Calculations on Mg on Al's site next to N on O's site in α-Al2O3 (R-3c) (charge +1, spin 1/2, about C1 symmetry, nucleus: Mg with 5 O at 1.85 to 2.22 Å and 1 N at 2.15 Å, part of the defect, 2.15 Å from the atom with the most spin) with r²SCAN on HSE06 geometries (remark: the isotropic part lacks core polarization) yield an isotropic part of the ²⁵Mg hyperfine tensor of 2.31 MHz and an anisotropic ²⁵Mg hyperfine coupling constant b (A∥ = a + 2b) of -0.44 MHz. With transition-state theory on HSE06//r²SCAN+rVV10 with r²SCAN+rVV10's prefactor, we obtain for a single Sn adatom on monolayer WSe2 (remark: the same calculation in r2SCAN+rVV10 missed its lab check on barriers) a single-path hopping rate in the most favourable direction at 25 °C of 1.2e+06 s⁻¹, a single-path hopping rate in the most favourable direction at 100 °C of 1.5e+07 s⁻¹, a single-path hopping rate in the most favourable direction at 250 °C of 2.8e+08 s⁻¹ and a single-path hopping rate in the most favourable direction at 400 °C of 1.4e+09 s⁻¹. Calculations on an O atom (neighbours In at 2.16 Å (which has 5 O), In at 2.21 Å (5 O), In at 2.32 Å (5 O), Zn at 2.48 Å (5 O); 1.65 Å from the defect) at an O vacancy (charge +2; the missing O was bonded to 3 In and 1 Zn; nearest metals In at 2.0 Å, Zn at 2.3 Å, In at 2.4 Å, In at 2.7 Å and In at 3.5 Å) in amorphous oxide of In and Zn in the atomic ratio 1:3 (broadened by 1 eV, energy scale aligned to the experimental peak of ZnO) with r²SCAN with a full core hole (remark: not checked against measurements; a learned potential made the glass; includes a lasting rearrangement of the glass) yield a peak absorption cross section at the oxygen K edge (1st peak out of 3) of 0.98 Mb, a σ$_{abs}$ at O K-edge peak 2 of 3 of 0.77 Mb and an O K-edge NEXAFS cross section at the 3rd of 3 maxima of 0.74 Mb. Calculations on diffusion of the pair of substitutional Ru and a vacancy on Al sites along the Σ5 (310)[001] symmetric tilt grain boundary in CsCl-type RhAl with PBEsol (remark: not checked against measurements; not relaxed in its magnetic state) yield a migration energy barrier in the [001] direction of 0.73 eV. With r²SCAN + Landauer transport, we obtain for Ni occupying the Cu site at the (211) twin boundary in θ-CuAl$_2$ (GB solute coverage = 2.71 atoms nm⁻²) (remark: this method missed its lab check on pure metals' clean boundaries; may include another fault beside the boundary; may not be converged) an increase in resistance-area product over the clean boundary of 0.029 fΩ m², an area-specific resistance of 0.943 fΩ m², a mean electron reflection probability of 47.3 % and a Landauer G/A of 0.5016 ×10¹⁵ S/m². Calculations on a single Mn adatom on 1.5% biaxially tensile-strained Ru(0001) with transition-state theory on r²SCAN+rVV10 (remark: not checked against measurements) yield a single-path hopping rate in the most favourable direction at 25 °C of 2.3e+09 s⁻¹, a single-path hopping rate in the most favourable direction at 100 °C of 9.3e+09 s⁻¹, a single-path hopping rate in the most favourable direction at 250 °C of 4.5e+10 s⁻¹ and a single-path hopping rate in the most favourable direction at 400 °C of 1.1e+11 s⁻¹. With RPBE, we obtain for diffusion of the interstitial O along the coincidence interface of NiAl(110) with O-terminated α-quartz SiO2(0001) (matched at 15:8 surface cells, rotated by 30°, SiO2 strained by 2.9% and 0.8%) (remark: the same calculation in r2SCAN missed its lab check; an idealized interface; some host atoms leave their sites in the lowest form) a ΔE$_{seg}$ (reference: same defect in bulk NiAl, negative = segregation favored) of -3.08 eV. Calculations on Ru at the coincidence interface of Rh(111) with Si-terminated 3C-SiC(111) (one solute atom per 0.75 nm², matched at 4:3 surface cells, rotated by 30°, SiC strained by 0.7% and 0.7%) with RPBE (remark: not checked against measurements; an idealized interface, with no sites tried inside the SiC) yield an impurity segregation energy from substitutional solution in bulk rhodium, energetically most favourable site (negative if bound) of 0.00 eV. Calculations on B on Al's site next to Y on Al's site in wurtzite AlN (P63mc) (charge +1, Cs symmetry, atom: the defect's B, with 3 N as neighbours) with r2SCAN yield an Einstein frequency along the stiffest axis (all other atoms fixed) of 921 1/cm, a single-atom vibrational frequency along the axis of intermediate stiffness with all other atoms frozen of 816 1/cm and a ν̃_E (softest axis, all other atoms fixed) of 653 1/cm. Calculations on a Ni$_\text{Ti}$ center in anatase titania (total magnetization (μB): 1 for q = -1, 2 for q = -2) with HISS (remark: a lower electronic state was found; such values missed their lab check) yield a photoluminescence linewidth at 0 K for recombination of a conduction-band electron with the defect in charge state -1 of 0.67 eV. With PBEsol on r²SCAN geometries, we obtain for Zr on Ru's site in amorphous Ru80P20 (mean over sites) (remark: the same calculation in r2SCAN missed its lab check; a learned potential made the glass; other atoms move most in some hops; some hops end in hardly any well; only 2 sites gave a value; sites were chosen for an easy hop of the host's atom) a difference in vacancy-mediated diffusion activation energy from Ru self-diffusion, taken as barrier difference less vacancy binding energy of -1.09 eV. Calculations on an adlayer of cod molecules on the (100) surface of iridium (1.19 nm² cell, cod: 1,5-cyclooctadiene) with optB88-vdW//rev-vdW-DF2 (remark: not checked against measurements; lies above a mixture of thinner and denser layers in rev-vdW-DF2) yield an average E$_{ads}$ at 2.5 adsorbates/nm², negative for exothermic adsorption of -2.17 eV. With HSE06, we obtain for Br on O's site in monoclinic HfO2 (P21/c) (charge +2, spin 1/2, on the O site with 3 Hf at a mean 2.08 Å, about C1 symmetry, nucleus: O with 3 Hf at 2.04 to 2.15 Å, 2.64 Å from the atom with the most spin) (remark: this charge is never the stable one) a p contribution to the site's PAW-sphere spin magnetisation of 0.031 electrons. Calculations on the gas-phase EI fragmentation pathway WOF$_4$(AsH$_3$) + e⁻ → WF$_4$(AsH$_3$) + O⁺ + 2e⁻ with CCSD(T)//ωB97X-D3(BJ) (remark: not checked against measurements; a large triples correction) yield a 0 K thermochemical threshold energy of 20.80 eV. Calculations on a Ga$_\text{P}$ center in zinc blende indium(III) phosphide (F$\bar{4}$3m) (charge -1, spin 1/2, about C1 symmetry, nucleus: In with 3 P at 2.55 to 2.58 Å and 1 Ga at 2.68 Å, 2.68 Å from the atom with the most spin) with r²SCAN on HSE06 geometries (remark: the isotropic part lacks core polarization; in a test radical the isotropic part was over 25% off the all-electron value) yield an isotropic hyperfine coupling constant a$_{iso}$ for ¹¹⁵In of 851 MHz and a b(¹¹⁵In) (A∥ = a + 2b) of 99.4 MHz. Calculations on interstitial Ar in HfZrO4 (Cmmm) with r2SCAN yield a net atomic charge of Ar from Bader analysis, defect charge state 0 of -0.04 e. Calculations on a surface O atom (bonded to Si, and to Bi of the adsorbate; 0.4 Å below the adsorbate-free surface's top heavy atom) beside the adsorbed product of the step O-BiCl2* + Sb(SiMe3)3 → O-BiCl(Sb(SiMe3)2)* + SiMe3Cl (earlier: BiCl3 binds at O-H and loses Cl as HCl) on α-cristobalite SiO$_2$(101) with 4.9 Q³ silanols/nm² (at a coverage of 0.61/nm²) with r²SCAN+rVV10 (remark: the product may have lower forms) yield a bond distance R(O–Si) of 1.59 Å and an O–Bi(ads) bond length of 2.07 Å. With DD-RSH-CAM + a hydrogenic model with r²SCAN's band mass, we obtain for a Bi$_\text{Zn}$ center in ordered Mg$_{0.5}$Zn$_{0.5}$O (Pmc2$_1$) (atomically ordered alloy) (remark: spin-orbit coupling matters here, and is left out; the host's gap may be too wide) a (+/0) donor level above the valence band of 5.65 eV and a (+/0) donor level below the conduction band of 0.08 eV. With RPBE//rev-vdW-DF2, we obtain for the HfSi(210) surface reaction SiH$_3$F* → SiH$_3$* + F* (Si-terminated slab, cell edges b < c < a) an energy barrier for the surface reaction from the adsorbed initial state of 0.65 eV and a saddle-point energy with respect to the gaseous reactant of -0.12 eV. Calculations on F$_\text{i}$–Sn$_\text{Ge}$ in zinc blende Si$_{0.5}$Ge$_{0.5}$ (an ordered alloy, charge +1, C1 but nearly Cs symmetry, local vibrational mode: the 2nd highest of 5 found about its light atoms, mostly of atoms other than the defect's F) with PBEsol at r²SCAN's lattice (remark: the defect has a further local mode, which wasn't calculated) yield a harmonic mode frequency ω (64-site supercell, Brillouin zone sampled at one point) of 413 1/cm. With r²SCAN on HSE06 geometries, we obtain for a Zn$_\text{Ge}$ center in argutite (germania) (charge 0, spin 1, about Cs symmetry, nucleus: O with 2 Ge at 1.87 to 1.91 Å and 1 Zn at 1.97 Å, 3.07 Å from the atom with the most spin) an electric quadrupole interaction constant eQV_zz/h of O-17 of 8.09 MHz and an atomic spin population (Voronoi partitioning) of 0.247 electrons. With r²SCAN+rVV10, we obtain for the etch step (*N)(*O)2SiF + HCl(g) → (*N)(*O)SiClF + *OH (HCl breaking the Si-O back bond) on a-Si$_2$N$_2$O slab carrying 1.7 NH$_2$, 3.4 OH and 3.4 NH per nm² of surface (initial Si coordination: F 1.59, O 1.62, O 1.62, N 1.70 Å, 1.62 Å bond broken, cell area 1.18 nm²) (remark: one patch of a glass that a learned potential made; one site of one small amorphous model; the surface is metastable, as it has a lower form) a Si-Cl distance at the transition state (a bond that the reaction forms) of 2.80 Å, a O-H distance at the transition state (a bond that the reaction forms) of 1.05 Å, a chlorine–hydrogen separation in the transition state for the bond that breaks of 1.85 Å and a silicon–oxygen separation in the transition state for the bond that breaks of 1.74 Å. Calculations on an O atom (in C2H5O; bonded to C, and to Ga of the surface; accepting an H bond from O) of the adsorbed product of the step OH* + EtOH → OEt* + H2O on β-phase Ga$_2$O$_3$ (010) facet with a hydroxyl layer of 5.8 terminally bound and 5.8 bridge-bonded OH per nm² (at a coverage of 0.73/nm²) with PBEsol ΔSCF on r²SCAN+rVV10 geometries (remark: its lab check passed, but had no case like this; the product may have lower forms) yield a BE(O 1s) relative to E$_{vac}$ of the surface prior to adsorption (single-line experimental calibration) of 536.15 eV and an O 1s core-level shift with respect to the substrate line of 0.38 eV. With r²SCAN + transition-state theory with a kT/h prefactor, we obtain for an O vacancy near an interface of the HfO$_2$/SiO$_2$/Si(110) stack (0.4 Å into the amorphous SiO2 from interface 3, the second interface of SiO2 with HfO2, total charge 0, reaction: Si-Si + H2 → Si-H + H-Si) (remark: one path at one site in one model; the reactants have a lower arrangement; not checked against measurements) a lg(k$_f$/s⁻¹), ZPE-corrected, at 125 °C of -14.0 and a lg(k$_f$/s⁻¹), ZPE-corrected, at 400 °C of -2.8.